When Bi6MoO12 [R-3] is calculated with G0W0@r2SCAN (with r2SCAN's spin-orbit coupling added), the calculated least direct gap by G0W0 with spin-orbit coupling is 3.04 eV and the calculated excess of the least direct gap over the band gap by G0W0 with spin-orbit coupling is 0.38 eV.
We ran DFT (r2SCAN) on barium cobalt oxide (Ba₃CoO₅) [Pnma] and found that its formation energy is -2.39 eV per atom.
When AgSb₁₅Si₁₆Te₄₈ [R3] is calculated with r2SCAN+rVV10, the formation energy is -0.13 eV per atom.
We ran DFT (r2SCAN) on iron gallium silicide (Fe₃GaSi₂) [P6/mmm] and found that its density is 6.01 g/cm³, its energy above competing phases is 15 meV/atom, its cohesive energy is 4.57 eV/atom and its states at Fermi level is 0.26 per eV per atom.